Simulation summary

r2SCANh run on Ag2ZnGeSe4 [#82], Cl-for-Se substitution (Cl(Se)), site fraction 1/16 finished: theoretical largest energy gap near the Fermi level = 0.768 eV, theoretical electronic gap between occupied and empty levels = 0.768 eV, net spin magnetic moment per cell = 1 Bohr magnetons, max. atomic spin moment m_s = 0.230 Bohr magnetons
SG4 run on HfSnGe2O8 [#12], S-for-O substitution (S(O)) (next to 1 Ge, 1 Hf and 1 Sn), site fraction 1/24 finished: theoretical largest energy gap near the Fermi level = 1.386 eV, theoretical electronic gap between occupied and empty levels = 1.386 eV
MGGAC run on Al4PAsSb2 [#38], Cd-for-Al substitution (Cd(Al)) (next to 2 As and 2 Sb), site fraction 1/24 finished: theoretical largest energy gap near the Fermi level = 1.285 eV, theoretical electronic gap between occupied and empty levels = 0.000 eV
PBEsol run on In2TeS, neutral In vacancy (V(In)) (next to 1 In and 3 S) in a sheet, 36 atoms/cell finished: theoretical largest energy gap near the Fermi level = 0.525 eV, theoretical electronic gap between occupied and empty levels = 0.000 eV
r2SCAN+rVV10 run on Cu2CdGeS2Se2 [#5], Pb-for-Cu substitution (Pb(Cu)), site fraction 1/8 finished: theoretical largest energy gap near the Fermi level = 0.425 eV, theoretical electronic gap between occupied and empty levels = 0.000 eV
HSE06 run on AgZn3GaS5 [P1], Cu substituting for Zn (site 1 of 6), 1 in 12 finished: theoretical largest energy gap near the Fermi level = 2.594 eV, theoretical electronic gap between occupied and empty levels = 0.000 eV
PBEsol0 run on geikielite (magnesium titanate) finished: theoretical largest energy gap near the Fermi level = 6.185 eV, theoretical electronic gap between occupied and empty levels = 6.185 eV [measured: band gap = 3.7 eV (298 K)]
HSE06 run on MgCN2 [R-3m], As substituting for C, 1 in 8 finished: theoretical largest energy gap near the Fermi level = 1.565 eV, theoretical electronic gap between occupied and empty levels = 1.565 eV, net spin magnetic moment per cell = 1 Bohr magnetons, max. atomic spin moment m_s = 0.236 Bohr magnetons
RS-DDH run on Ga6P4AsSb [#6], neutral antisite Sb on the Ga sublattice (Sb(Ga)) (site 4 of 6), 24 atoms/cell finished: theoretical largest energy gap near the Fermi level = 0.332 eV, theoretical electronic gap between occupied and empty levels = 0.332 eV
GW (G0W0 from r2SCAN) run on CaB2GeO6 [#148], Cr-for-Ge substitution (Cr(Ge)), site fraction 1/4 finished: theoretical largest energy gap near the Fermi level = 2.453 eV, theoretical electronic gap between occupied and empty levels = 2.453 eV
DD-PBE0 run on FeAlF6 [P-31c] finished: theoretical largest energy gap near the Fermi level = 8.407 eV, theoretical electronic gap between occupied and empty levels = 8.407 eV, max. atomic spin moment m_s = 4.379 Bohr magnetons
PBEsol run on Tl4SiS4 [#9], Hg-for-Tl substitution (Hg(Tl)) (site 1 of 4), site fraction 1/16 finished: theoretical largest energy gap near the Fermi level = 1.022 eV, theoretical electronic gap between occupied and empty levels = 0.000 eV [measured: undoped Tl4SiS4 (phase not stated): band gap = 2.2 eV]